Calculated properties

Crystal	Space group	Functional	Remark	ΔE_mix vs. Pm ZrTi2GeO8 and Pm ZrHf2GeO8 [meV atom⁻¹]
ZrHfTiGeO8	Pm	r2SCAN0	doubtful: it includes the strain energy of another functional's geometry	6.694